| Formula | Symmetry | Case | Method | S–O nearest-neighbour bond length for charge +6 [Å] | Distance of the S atom from the lattice site, charge +6 [Å] |
|---|---|---|---|---|---|
| hafnia (HfO<sub>2</sub>) | Pca2<sub>1</sub> | S<sub>O</sub> defect, on the 4a site with 3 Hf + 1 O neighbours at a mean 2.21 Å | DFT (r2SCAN) | 1.56 | 1.45 |